{"formula": "AgGa5Se4S4", "sg": "P-42m", "xc": "HSE06", "calculated minimum direct energy gap [eV]": 1.83, "bandgap calculated with spin–orbit coupling (SOC) [eV]": 1.49}
{"formula": "YBO3", "sg": "Pnma", "case": "(100) surface", "xc": "r2SCAN+rVV10", "surface energy σ [J/m^2]": 1.00}
{"formula": "Hf3C2", "sg": "C2/m", "xc": "r2SCAN+rVV10", "atomic volume [Å^3/atom]": 14.8}
{"formula": "kesterite Ag2ZnGeS4", "sg": "I-4", "xc": "an optimally tuned hybrid (PBE-based)", "optimally tuned α_SR [%]": 27.1, "position variance ⟨r²⟩ − ⟨r⟩² of the tuning Wannier function [Å²]": 2.24}
{"formula": "Cd2ZnSe2S", "sg": "Cmc21", "case": "interstitial Mn", "xc": "r2SCAN+rVV10", "remark": "may include the filling of a band, with the framework broken", "binding energy for single-Mn insertion [eV]": -2.16}
{"formula": "ordered Mg0.5Cd0.5S", "sg": "P-4m2", "case": "N at the S position", "xc": "the study of a defect in HSE06 (with r2SCAN's lattice and size correction)", "depth of the defect donor level from the conduction band edge (HSE06 hybrid functional) [eV]": 2.34, "HSE06 defect acceptor level above the VBM [eV]": 0.98, "HSE06 depth of the defect's deepest level from the nearer band edge [eV]": 0.98}
{"formula": "PbGeS3", "sg": "P21/c", "xc": "a fit to the RPA's screening (on r2SCAN's bands)", "inverse screening length [Å⁻¹]": 1.22}
{"formula": "Bi2Ge2S5", "sg": "P-3m1", "xc": "HSE06+D3", "atomic volume [Å^3/atom]": 22.1}
{"formula": "B4C", "sg": "Cm", "case": "interstitial Co", "xc": "the study of a defect in DD-RSH-CAM (with r2SCAN's lattice and size correction)", "DD-RSH-CAM donor transition level below the conduction band minimum [eV]": 1.47, "DD-RSH-CAM acceptor ionisation energy of the defect, measured from the valence band edge [eV]": 3.61, "deepest defect level from the nearest band edge (DD-RSH-CAM) [eV]": 1.47}
{"formula": "Ta3B2", "sg": "P4/mbm", "case": "(111) facet", "xc": "PBEsol", "E_vac − E_F [eV]": 4.61}
{"formula": "Mn3Fe3Ga2", "sg": "Pmmm", "case": "neutral vacant Fe site", "xc": "r2SCAN", "M_tot(with vacancy) − M_tot(pristine) [μB]": 2.7}
{"formula": "MgZn2S3", "sg": "Cmc21", "xc": "HSE06", "calculated electronic band gap [eV]": 3.89}
{"formula": "Fe5Ir", "sg": "Cmmm", "case": "(010) facet, slab: large", "xc": "r2SCAN", "r²SCAN adsorption energy of F [eV]": -1.485}
{"formula": "Li2(BF4)F", "sg": "I41/amd", "xc": "r2SCAN", "magnetic moment per atom [Bohr magnetons per atom]": 0.00}
{"formula": "MnCoP2", "sg": "Pmn21", "xc": "r2SCAN", "calculated density [g cm⁻³]": 6.26, "E_coh [eV/atom]": 4.20, "N(E_F) [per eV per atom]": 0.616}
{"formula": "Na8Tl7Ni8GeF48", "sg": "C2", "xc": "HSE06", "calculated density [g cm⁻³]": 4.95, "signed distance to the hull of all other phases (positive above) [meV atom⁻¹]": 47}
{"formula": "FePd2Au", "sg": "P4/mmm", "xc": "r2SCAN", "K_0 [GPa]": 176}
{"formula": "Pr3Sn", "sg": "Pm-3m", "case": "(110) facet", "xc": "r2SCAN", "E_vac − E_F [eV]": 2.91}
{"formula": "ScB3O6", "sg": "C2", "xc": "r2SCAN", "modulus of rigidity [GPa]": 26, "Young's modulus (Y) [GPa]": 70}
{"formula": "Mn6Co5Al", "sg": "Cmmm", "xc": "r2SCAN", "formation energy [eV/atom]": -0.20}
{"formula": "Zn16Hf7VO32", "sg": "C2/m", "xc": "r2SCANh", "remark": "the magnetic order is undecided", "magnetic moment per atom [Bohr magnetons per atom]": 0.02}
{"formula": "Li16Tl15Zn16NiS32", "sg": "P1", "xc": "r2SCANh", "remark": "with spin-orbit coupling", "signed distance to the hull of all other phases (positive above) [meV atom⁻¹]": 63}
{"formula": "ErCu4Au", "sg": "F-43m", "case": "(100) facet", "xc": "r2SCAN", "adsorption energy of the undissociated H2O molecule with the r²SCAN meta-GGA [eV]": -1.01}
{"formula": "Ge2Te", "sg": "Cmcm", "xc": "rVV10", "calculated electronic band gap [eV]": 0.00}